Simulation summary

1. LaTi₂BiO₆ (R32, No. 155), Cl incorporated on the O sublattice (3-fold site), 1 of 18 replaced: r2SCAN meta-GGA DOS near EF (about ±0.4 eV) 0.439 states/eV per atom